Computed values

We ran r²SCAN on Cl at infinite dilution in TiNb2C2 in C2/c, #15 and found that its C-site substitutional solution enthalpy of Cl is 1.08 eV, its E_sol(Cl_C) at the solubility limit is 3.68 eV and its relaxation volume of Cl on the C site is 7.1 Å^3.

When Cl at infinite dilution in Ti2NbC3 in Pnma, #62 is calculated with r²SCAN, the C-site substitutional solution enthalpy of Cl is -0.26 eV, the E_sol(Cl_C) at the solubility limit is 2.11 eV and the relaxation volume of Cl on the C site is 10.7 Å^3.

We ran r²SCAN on Cl at infinite dilution in MAX-phase Zr2GaC and found that its C-site substitutional solution enthalpy of Cl is -0.64 eV, its E_sol(Cl_C) at the solubility limit is 2.39 eV and its relaxation volume of Cl on the C site is 6.3 Å^3.

We ran r²SCAN on Cl at infinite dilution in ordered Hf1.5Zr0.5C in R-3m, #166 and found that its C-site substitutional solution enthalpy of Cl is -0.58 eV, its E_sol(Cl_C) at the solubility limit is 2.65 eV and its relaxation volume of Cl on the C site is 6.1 Å^3.